Computed values

According to a mean-field microkinetic model on RPBE//rev-vdW-DF2 (worse than guessing on published processes), thermal ALD of Rh on Rh(211) from Rh(CH2CHCH2)(CO)2, then O2 (doses: 10 Pa for 2 s then 100 Pa for 10 s, with 5 s purges) (remark: this model missed its lab check; every site acts as a step edge in the model; the precursor already loosens a ligand as it lands; the model has no sink for the precursor's carbon, so any that stays limits growth; saturation is unsure, as dense layers rebuild the surface; self-limited growth; the outcome rests on a by-product's vapour pressure, which is very unsure; growth that counts as self-limited may still rise with the dose) has a net Rh deposition per ALD cycle at 400 °C of 14 atoms/nm².